DFT results

Q: What does r²SCAN+DMFT at 600 K with a fixed double counting, paramagnetic, from the conductivity under 0.5 eV give for HoMgFe2Co2 (space group Imm2) (double counting: fixed, bands: r2scan, kelvin: 600, wavelength: 5000)?
A: The plasma energy ħω_p from σ_1(ω) below 0.5 eV in dynamical mean-field theory is 4.40 eV.